Computed values

1. Ta2VWC3 in Cm, No. 8: DFT-r2SCAN E_f -0.5 eV atom⁻¹
2. Bi2Sb2STe5 in P2/m, No. 10: rev-vdW-DF2 E_f -0.2 eV atom⁻¹
3. Hg4ZnSeTe4 in R3m: DFT-PBEsol E_f -0.2 eV atom⁻¹
4. Sr3Mo2Se7 in I4/mmm, No. 139: DFT-r2SCAN E_f -1.2 eV atom⁻¹
5. CuTiO3 in Pnma: DFT-r2SCAN E_f -2.2 eV atom⁻¹
6. PbCuAsS4 in C2: DFT-PBEsol E_f -0.2 eV atom⁻¹
7. Au2SO3 in P21/c, No. 14: DFT-PBEsol E_f -0.6 eV atom⁻¹
8. Li5AgO4 in C2/m, No. 12: PBEsol+D3 E_f -1.5 eV atom⁻¹
9. Hf2MoSe6 in C2/m, No. 12: DFT (LDA) (remark: doubtful: it includes the strain energy of another functional's geometry) E_f -1.0 eV atom⁻¹
10. Pt2Ni3AgAl6 in Amm2, No. 38: MS-B86bl (remark: doubtful: it includes the strain energy of another functional's geometry) E_f -0.7 eV atom⁻¹
11. HfW3N2 in P4mm: DFT-r2SCAN E_f -0.7 eV atom⁻¹
12. Zr2Co2Li in Immm, No. 71: PET-OMat-S (machine-learned potential) E_f -0.2 eV atom⁻¹
13. RuMn in P4/mmm, No. 123: DFT-PBEsol E_f 0.1 eV atom⁻¹
14. LiHfCoGe in F-43m, No. 216: DFT-r2SCAN E_f -0.5 eV atom⁻¹
15. Ti2Rh2MgZn in C2/m, No. 12: MACE-MPA-0 (machine-learned potential) E_f -0.5 eV atom⁻¹
16. WTi2Si2C5 in R3m, No. 160: DFT-HSE06 (remark: doubtful: it includes the strain energy of another functional's geometry) E_f 0.0 eV atom⁻¹
17. Ca2SiS4 in P21/m: DFT-r2SCAN E_f -1.7 eV atom⁻¹
18. ScTi4In5 in P4/mmm, No. 123: MS0 (remark: doubtful: it includes the strain energy of another functional's geometry) E_f -0.3 eV atom⁻¹
19. C18H10Cl2N2O4 in P21/c: SCAN+rVV10 E_f -0.2 eV atom⁻¹
20. CaTiS3 in Pm-3m, No. 221: DFT-PBEsol E_f -1.4 eV atom⁻¹
21. IrAsO2F6 in Cmmm: DFT (LDA) (remark: doubtful: it includes the strain energy of another functional's geometry) E_f -1.4 eV atom⁻¹
22. Y2Co3RhB4C2 in C222: DFT-HSE06 (remark: doubtful: it includes the strain energy of another functional's geometry) E_f -0.4 eV atom⁻¹
23. BaAg2ZnSi in Imm2, No. 44: DFT-r2SCAN E_f -0.2 eV atom⁻¹
24. CaPdAlGe in R3m, No. 160: DFT-r2SCAN E_f -0.7 eV atom⁻¹
25. TaWSi4 in P4/nmm, No. 129: DFT-r2SCAN E_f -0.3 eV atom⁻¹
26. Ir4Au5Ni in P4/mmm: DFT (LDA) (remark: doubtful: it includes the strain energy of another functional's geometry) E_f 0.5 eV atom⁻¹
27. K2MgZrSe3S in P1, No. 1: DFT-HSE06 E_f -1.5 eV atom⁻¹
28. AlGaNAs in Pmm2, No. 25, ordered, space group Pmm2, 22% unlike pairs: DFT (LDA) (remark: doubtful: it includes the strain energy of another functional's geometry) E_f -0.5 eV atom⁻¹
29. InAl5As4Sb2 in P3m1, No. 156: DFT-PBEsol E_f -0.2 eV atom⁻¹
30. Mn3Pd4In in I4/mmm, No. 139: PET-OMat-S (machine-learned potential) (remark: not the ground state) E_f -0.3 eV atom⁻¹
31. Cu4Zn5 in I4/mmm, No. 139: PET-OMat-S (machine-learned potential) (remark: doubtful: it relaxed to a cell whose proportions differ from the given one's by over 8%) E_f -0.1 eV atom⁻¹
32. Nb4W2AgCu in R-3m, No. 166: SevenNet-0 (machine-learned potential) E_f 0.2 eV atom⁻¹